DFT results

CCSD(T)//ωB97X-D3(BJ) gives the gas-phase insertion TaF5 + SiH2 → Ta(SiH2F)F4 (remark: the same calculation in ωB97M-V missed its lab check on transition metals' reaction enthalpies) a ΔH_rxn at 298 K of -166.3 kJ/mol.
DFT-r2SCAN predicts that an O atom (bonded to 1 Ga and 2 Zn; to 1 Ga and 3 Zn without the defect; 2.93 Å from the defect) at an O vacancy holding two H (charge 0; as two H on metals; the missing O was bonded to 1 Ga and 3 Zn; nearest metals Zn at 2.0 Å, Zn at 2.1 Å, Ga at 2.6 Å, Zn at 2.8 Å and Zn at 3.3 Å) in amorphous In-Ga-Zn oxide (In:Ga:Zn = 1:3:6) (remark: such values missed their lab check; a learned potential made the glass) has a ¹⁷O quadrupolar coupling constant C_Q of 3.70 MHz and an electric-field-gradient (EFG) asymmetry η of 0.50.
PBEsol + Landauer transport gives P substituting for Sc at the Σ11 (113)[1-10] symmetric tilt grain boundary in L12 Al3Sc (solute coverage of 0.9 nm⁻²) (remark: the same calculation in r2SCAN missed its lab check on pure metals' clean boundaries; may not be converged) an impurity-induced excess boundary resistance (resistance × area) of -0.22 fΩ m², a RA of 1.50 fΩ m², a R̄ of 46.2 % and an areal Landauer conductance of 0.3090 ×10¹⁵ S/m².
r2SCAN+rVV10 predicts that the band of the less bonded N-H stretch of hydrogen-bonded NH2 bonded to Si (one mode per cell) at the reacting site after the step N-H* + Hf(NMe2)4 → N-Hf(NMe2)3* + HNMe2 on β-phase Si3N4 (0001) surface with areal densities of 6.0 NH2/nm² and 6.0 NH/nm² (cell area 1.5 nm²) (remark: the product may have lower forms) has an average length of the bonds undergoing the stretching vibration of 1.010 angstrom, a longitudinal interatomic force constant (Cartesian IFC) of the bond of 42.2 eV/Å² and a H-bond length d(H···N) of 2.23 angstrom.
rev-vdW-DF2 predicts that an isolated Ru atom on a single WS2 layer (unreacted with the surface) (remark: the same calculation in r2SCAN+rVV10 missed its lab check) has an energy required to remove the adatom from the surface to vacuum as a free atom of 2.87 eV.
r2SCAN+rVV10 gives the reaction Si-H + H2 → Si-H + H2 of one molecule with one Si-H bond in amorphous Si40C44H60 (SiC:H, [H] = 42 at.%) (lowest obtained in a survey of bonds of the same type) (remark: barely checked against measurements; the glass is a bond-switching model; probably about 0.2 eV too low, to judge by coupled cluster on molecules) an ETS (vs. free gas + empty glass) of 2.26 eV.
r2SCAN with HSE06 band edges gives a ruthenium substitutional on aluminum in YAl3N4 in Cm (alloy with ordered site occupancy, 2a crystallographic site with 4 adjacent nitrogen atoms, 1.95 Å away on average, μi set to the energy per atom of each pure element) (remark: not checked against measurements) a midgap formation energy of 5.11 eV and a stable charge state q at midgap EF of 1 e.
DFT-r2SCAN predicts that interstitial O at the coincidence interface of C54 TiSi2(001) with Si-terminated 3C-SiC(111) (most stable interstitial site, one solute atom per 0.59 nm², matched at 3:7 surface cells, rotated by 10.7°, SiC strained by 1.6% and 1%, with a the shortest axis and c the longest) (remark: not checked against measurements; an idealized interface, with no sites tried inside the SiC) has a ΔE_seg (bulk interstitial reference in TiSi2, negative = segregation favored) of -2.46 eV.